| Crystal | Symmetry | Case | Functional | Result |
|---|---|---|---|---|
| In | I4_1/amd, No. 141 | - | r2SCAN | density of states within about 0.2 eV of the Fermi level 0.509 states/eV per atom; mean Fermi velocity 13.72 10⁵ m/s |
| Hf2V2CN3 | C2/m, No. 12 | (100) biaxial strain, ε = +2% | PBEsol | density of states within about 0.2 eV of the Fermi level 0.539 states/eV per atom; energy relative to the unstrained cell 13.24 meV/atom; mean in-plane stress, positive in tension 10.07 GPa |